Simulation summary

formula & symmetry & system & method & computed bandgap energy [eV] \\
\hline
C$_3$BrN & #11 & - & r2SCAN+D4+SOC & 3.8 \\
ScTaP$_2$ & #123 & - & LDA & 0.0 \\
Sc$_2$InGaO$_6$ & #164 & -3% uniaxial strain along [0001] & SG4 & 2.1 \\
Sn$_3$As$_4$ & #220 & - & GGA-PBEsol & 0.0 \\